First-principles data

DFT (r2SCAN) gives SrWF6 (strontium tungsten fluoride) (C2/m) (remark: doubtful: it relaxed to a cell whose proportions differ from the given one's by over 8%) an enthalpy of formation of -3.09 eV atom⁻¹.

DFT-PBEsol gives intermetallic NdRh2Cd (Pmma) an enthalpy of formation of -0.40 eV atom⁻¹.

AM05 gives intermetallic Ba4Zn2Al (R-3m) (remark: doubtful: it includes the strain energy of another functional's geometry) an enthalpy of formation of -0.03 eV atom⁻¹.

RPA@r2SCAN predicts that MnBO3 (R-3c) (remark: doubtful: it includes the strain energy of another functional's geometry) has an enthalpy of formation of -2.27 eV atom⁻¹.